Calculated properties

With r2SCAN+rVV10, we obtain for the etch step (*O)2SiCl2 + HF(g) → (*O)SiCl2F + *OH (HF breaking the Si-O back bond; once the site has reacted with 1 HCl) on α-cristobalite SiO2(101) with a surface chlorine density of 4.9 nm⁻² (cell area 1.63 nm²) (remark: not checked against measurements) an E_ads = E(surface + reactant) − E(surface) − E(reactant) of -0.28 eV, an E_rxn (product minus isolated reactants) of 0.19 eV and a reaction energy at the most favourable site found (product relative to separated reactants) of -0.64 eV.